Q: What does harmonic transition-state theory on rev-vdW-DF2 give for the reaction Ir(MeCp)(cod)* → Ir(cod)* + (MeCp)* on Ir(111) precovered with 5.6 NH per nm² (1.61 nm² cell, cod: 1,5-cyclooctadiene) (remark: this method missed its lab check on clean surfaces' barriers; the layer has a lower arrangement that the search missed; the search may have missed a lower arrangement of the layer; DFT didn't follow the whole path; may be too fast, as any rise to the separated fragments isn't counted)?
A: The log10 of the forward rate constant in s⁻¹ (200 °C) is -8.2, the log10 of the forward rate constant in s⁻¹ (300 °C) is -4.7, the log10 of the forward rate constant in s⁻¹ (400 °C) is -2.2 and the log10 of the reaction probability per collision from the gas (300 °C, if the layer doesn't block it) is -13.8.

Task: estimate the harmonic transition-state theory on rev-vdW-DF2 result for the reaction Ru(C6H6)(chd)* → Ru(C6H6)* + chd* on Ru(10-11) (chd: 1,3-cyclohexadiene) (remark: this method missed its lab check on barriers; the path may rise further; only an estimate, as no saddle converged).
Answer: log10 of the forward rate constant in s⁻¹ (200 °C) 1.3, log10 of the forward rate constant in s⁻¹ (300 °C) 3.4, log10 of the forward rate constant in s⁻¹ (400 °C) 4.8 and log10 of the reaction probability per collision from the gas (300 °C) 0.0

Q: What does harmonic transition-state theory on rev-vdW-DF2 give for the reaction Rh(C2H4)2(acac)* → Rh(C2H4)2* + acac* on Rh(211) precovered with 7.3 CO per nm² (1.78 nm² cell, acac: acetylacetonate) (remark: this method missed its lab check on clean surfaces' barriers; the barrier may be far too high, as the path may not begin at the reactant's lowest pose; a lower path may have been missed; may be too fast, as any rise to the separated fragments isn't counted)?
A: The log10 of the forward rate constant in s⁻¹ (200 °C) is 5.6, the log10 of the forward rate constant in s⁻¹ (300 °C) is 6.9, the log10 of the forward rate constant in s⁻¹ (400 °C) is 7.8 and the log10 of the reaction probability per collision from the gas (300 °C, if the layer doesn't block it) is 0.0.